HfMoSn₂Se₈ (hafnium molybdenum tin selenide) (space group C2/m); HSE12s (remark: not the ground state); magnetic moment: 0.2 Bohr magnetons per atom
RuTlTeO₆(112̄0) (space group P312), d_slab = 5.3 Å; HISS; magnetic moment: 0.1 Bohr magnetons per atom
V₃Se₄ (vanadium selenide) (space group C2/m), (010)-oriented surface, d_slab = 8.3 Å; DFT (PBEsol) (remark: not the ground state; doubtful); magnetic moment: 0.6 Bohr magnetons per atom
NpRu₂Si₂ (neptunium ruthenium silicide) (space group I4/mmm), (100)-oriented surface, d_slab = 4.1 Å; r2SCAN meta-GGA; magnetic moment: 0.7 Bohr magnetons per atom
CoNiCuAl₃ intermetallic (space group P4mm), (110)-oriented surface, d_slab = 4.1 Å; PBEsol+SOC; magnetic moment: 0.1 Bohr magnetons per atom
MnFe₃Pt₄Ni₅ intermetallic (space group Cm); DFT (PBEsol); magnetic moment: 1.3 Bohr magnetons per atom
NdNiSb2 (space group P4/nmm), (100) surface, 4.3 Å film; DFT (PBEsol); magnetic moment: 0.8 Bohr magnetons per atom
TiNiAl6 (space group C2/m), (010) surface, 3.9 Å film; DFT-LDA (remark: doubtful: the smearing may have much effect on the result); magnetic moment: 0.1 Bohr magnetons per atom
Co₃PtPd₂ intermetallic (space group C2/m), (100)-oriented surface, d_slab = 16.4 Å; HSE12s; magnetic moment: 1.3 Bohr magnetons per atom
MgSc₂Mn intermetallic (space group P4/mmm), (110)-oriented surface, d_slab = 4.5 Å; DFT (PBEsol); magnetic moment: 0.5 Bohr magnetons per atom
MoCr intermetallic, (110) thin film, thickness ≈ 10 Å, Fe substituted for the outermost Cr; v2-sregTM (remark: doubtful); magnetic moment: 0.2 Bohr magnetons per atom
NbRhCoGa intermetallic (space group F4̄3m), (110)-oriented surface, d_slab = 8.6 Å; r2SCAN meta-GGA; magnetic moment: 0.3 Bohr magnetons per atom
NiWO₄ (nickel tungsten oxide) (space group P2/c); HLE16 (remark: not the ground state); magnetic moment: 0.3 Bohr magnetons per atom
CrMo₂C₂ (chromium molybdenum carbide) (space group C2/m); DFT (PBEsol); magnetic moment: 0.2 Bohr magnetons per atom
Fe₁₀Si (iron silicide), (100) thin film, thickness ≈ 10 Å, Co substituted for the outermost Fe; r2SCAN meta-GGA; magnetic moment: 2.3 Bohr magnetons per atom
Mg3Y3Zn2Al, (10-10) film, about 13 Å thick (on the ordered crystal's own axes), with Gd for the outermost Y; HSE06 hybrid DFT; magnetic moment: 1.0 Bohr magnetons per atom
NbFe₄Pt₅ intermetallic (space group P4/mmm); DFT (PBEsol); magnetic moment: 1.3 Bohr magnetons per atom
MnGaIn (space group Amm2); AM05; magnetic moment: 0.5 Bohr magnetons per atom
Co₅CuGa₄ intermetallic (space group P4/mmm), (110)-oriented surface, d_slab = 8.0 Å; r²SCAN+rVV10; magnetic moment: 0.7 Bohr magnetons per atom
FeCo₃Ge (iron cobalt germanide) (space group Cmcm), (001)-oriented surface, d_slab = 7.9 Å; DFT (PBEsol); magnetic moment: 1.3 Bohr magnetons per atom
BaOsF₆ (barium osmium fluoride) (space group R3̄m); HISS; magnetic moment: 0.2 Bohr magnetons per atom
MnO₂ (manganese oxide) (space group Fd3̄m), (001)-oriented surface, d_slab = 4.0 Å; DFT (PBEsol) (remark: not the ground state); magnetic moment: 1.0 Bohr magnetons per atom
Eu2PBr (space group R-3m); DFT (PBEsol); magnetic moment: 3.5 Bohr magnetons per atom
LaFeSnN (space group P4/nmm); SOGGA; magnetic moment: 0.5 Bohr magnetons per atom